Calculated properties

| crystal | space group | system | functional | remark | result |
|---|---|---|---|---|---|
| Mg(ClO4)2 | P21/c | - | a fit to the RPA's screening (on r²SCAN's bands) | - | range-separation parameter μ 1.42 Å⁻¹ |
| SnCaSe2 | P4/mmm | - | r²SCAN+rVV10 | - | crystallographic density D_x 4.98 g/cm³; energy relative to the most stable decomposition products 24 meV per atom; cohesive energy 4.15 eV per atom; electronic DOS g(E_F) 0.00 per eV per atom |
| warwickite MgGaO4B | - | - | r2SCAN | - | crystallographic density D_x 4.27 g/cm³; energy relative to the most stable decomposition products -4 meV per atom; cohesive energy 5.71 eV per atom |
| Ag2Li3 | Cmcm | - | r²SCAN+rVV10 | - | shear modulus 16 GPa; Young's modulus (Y) 41 GPa |
| Al9Ir3Ca2 | Cmcm | - | r2SCAN | - | net magnetic moment μ 0.0 μ_B/atom |
| Zr2Te3 | C2/m | - | r2SCAN | - | second-highest principal plasma energy divided by the highest 0.97; solar absorptance α_s (flat surface) 58 %; visible light transmittance of a film 10 nm thick 53 %; plasmonic quality factor −ε_1/ε_2 at 633 nm 0.00; optical reflectivity at a wavelength of 633 nm 36 %; reflectivity difference ΔR between polarisations at λ = 633 nm 15 points |
| ZnP | Pbca | - | r2SCAN | - | volume 17 Å3/atom |
| Sr2GeO4 | P-3m1 | - | r2SCAN | - | crystallographic density D_x 4.31 g/cm³; energy relative to the most stable decomposition products 126 meV per atom; cohesive energy 5.31 eV per atom |
| V3TiO9 | Cc | - | r²SCAN+U | - | bulk modulus 41 GPa |
| Ti3B4 | Immm | - | r2SCAN | - | intrinsic resistivity at 300 K 13 μΩ·cm |
| Th5C4 | R-3m | - | r2SCAN | the magnetic order is undecided | net magnetic moment μ 0.1 μ_B/atom |
| VLaN3 | P1 | - | r2SCAN | - | r2SCAN Boltzmann-transport lattice thermal conductivity κ_l along the best-conducting direction at room temperature 8.68 W/(m·K) |
| NdMg | Pm-3m | - | r²SCAN+rVV10 | 4f levels left out | calculated E_g 0.0 eV |
| Sr6ScAlB6O18 | R-3 | - | harmonic phonons in HSE06 (as a correction to r²SCAN's) | - | HSE06-calculated single-axis √⟨u²⟩ of Sr at T = 298 K 0.082 Å; Sr phonon band center from HSE06 136 1/cm |
| AgCuBa6 | P-31c | - | r2SCAN | - | net magnetic moment μ 0.0 μ_B/atom |
| LiVP2O7 | P21 | - | r²SCAN+rVV10 | - | ΔE_f -2.6 eV per atom |
| La5Bi4Se | Immm | (010) surface | PBEsol | - | surface energy γ 0.5 J/m² |
| Pt3Mo | Pmmn | - | r2SCAN | - | √⟨v_F²⟩ 3.56 10⁵ m/s; a-axis plasma energy ħω_p 3.12 eV; ħω_p,b 5.62 eV; ω_p (E ∥ c) 2.04 eV |
| Y5SbTe4 | I4/mmm | - | r²SCAN+rVV10 | - | a-axis plasma energy ħω_p 4.31 eV; ħω_p,b 4.31 eV; ω_p (E ∥ c) 1.92 eV; ω_p (maximum over directions) 4.31 eV |
| In2Pt8As | P4/mmm | - | r2SCAN | - | crystallographic density D_x 17.24 g/cm³; energy relative to the most stable decomposition products -2 meV per atom; cohesive energy 5.24 eV per atom; electronic DOS g(E_F) 0.49 per eV per atom |
| Hf3SiO8 | P-43m | temperature: 300, mass of: Hf, mass: 91.2 | Boltzmann equation in r²SCAN, with Hf's mass set to 91.2 | - | κ_l,avg (300 K, BTE, r2SCAN, mass of one element modified) 6.33 W/(m·K); lattice thermal conductivity along the most conductive direction at room temperature (BTE, r2SCAN, atomic mass of one element changed) 6.33 W/(m·K); smallest principal component of the lattice thermal conductivity tensor at room temperature from the Boltzmann transport equation with r²SCAN and a modified mass for one element 6.33 W/(m·K); r2SCAN-BTE phonon thermal conductivity anisotropy factor (highest/lowest direction) at room temperature after changing the atomic mass of one element 1.00; direction-averaged κ_L at room temperature without isotope scattering (r2SCAN phonon BTE, modified atomic mass for one element) 6.34 W/(m·K); mean phonon Γ/ω at room temperature (r2SCAN BTE, atomic mass of one species altered) 2.00 % |
| FePS | P21/c | - | HSE06 | - | calculated smallest direct gap 1.58 eV |
| Hf2Y2O7 pyrochlore | - | temperature: 300 | Boltzmann equation in PBEsol | - | phonon ⟨Γ/ω⟩ at room temperature (PBEsol, BTE) 21.55 % |
| Zr2Se3 | C2/m | wavelength: 633, thickness: 10 | r²SCAN, for the best-conducting or the mean polarisation | above a zero of ε1 at 1.97 eV that is too damped to count | lowest plasmon excitation energy (polarization-averaged or polarized along the best-conducting direction) 19.43 eV |